formula	symmetry	method	result
Mg5Sn2	#72	r2SCAN	elastic modulus c44 20.7 GPa; elastic modulus c55 9.1 GPa; elastic modulus c66 10.9 GPa
Bi2Po2Se	#166	r2SCAN+rVV10	mean Bader atomic volume of bismuth 27.4 Å^3; mean Bader atomic volume of polonium 42.6 Å^3; mean Bader atomic volume of selenium 30.8 Å^3
Ca2Pt4CuSb3	P-4m2	r2SCAN	mean Bader charge on calcium atoms 1.48 e; mean Bader charge on platinum atoms -1.07 e; mean Bader charge on copper atoms 0.17 e; mean Bader charge on antimony atoms 0.38 e
Ba2Zn5Si	#63	r2SCAN	E_f -0.23 eV per atom
C12H11CuIN3O	#2	r2SCAN+rVV10	theoretical lowest direct bandgap 1.73 eV; theoretical electronic band gap Eg with SOC included 1.71 eV
Na2Mn2S3	C2/c	r2SCAN	shortest Mn–S distance 2.36 Å; shortest Na–S distance 2.73 Å
TaNiPd	Cmcm	r2SCAN	Drude plasma energy ħΩ_p 4.34 eV; √⟨v_F²⟩ 4.11 ×10⁵ m/s; product of resistivity and mean free path 11.1 ×10⁻¹⁶ Ω m²; minimum plasma frequency 2.72 eV; largest principal plasma frequency 5.97 eV; ρλ along the most favorable axis 5.98 ×10⁻¹⁶ Ω m²
cubic BaF2	Fm-3m	r2SCAN	occupation n_5p per Ba atom 5.9; centre of gravity of the occupied Ba 5p states with respect to the top of the valence band -8.04 eV; occupation n_2p per F atom 5.8; centre of gravity of the occupied F 2p states with respect to the top of the valence band -0.58 eV
N2H4·H2O	P3121	r2SCAN+rVV10	mean Bader charge on oxygen atoms -1.31 e; mean Bader charge on nitrogen atoms -0.80 e; mean Bader charge on hydrogen atoms 0.48 e
ScNi2Zn3	#191	r2SCAN	magnitude of CQ(Ni) 8.96 MHz; highest-frequency Ni NQR line 4.48 MHz; zz component of the Zn electric-field-gradient tensor in its principal axis system 6.69 ×10²¹ V/m²; asymmetry parameter of the electric field gradient at Zn 0.53; magnitude of CQ(Zn) 19.7 MHz; highest-frequency Zn NQR line 5.64 MHz
Ag3ZnGaAl	#11	r2SCAN	elastic modulus c44 24.8 GPa; elastic modulus c55 36.4 GPa; elastic modulus c66 6.2 GPa; elastic modulus c15 -13.9 GPa; elastic modulus c25 8.8 GPa; elastic modulus c35 -4.8 GPa
TaW4Mo	#164	r2SCAN	E_f -0.08 eV per atom
KAuIn3	#107	r2SCAN	theoretical electronic band gap Eg with SOC included 0.00 eV
Y2MnCo2	Immm	r2SCAN	dNN(Co–Co) 2.30 Å; shortest Mn–Co distance 2.56 Å; shortest Y–Co distance 2.91 Å
ordered Rb0.5K0.5TlBr2	#10	r2SCAN+rVV10	theoretical band gap 3.56 eV
Na5Ce3O8	#166	r2SCAN+U	V/N 14.5 Å^3/atom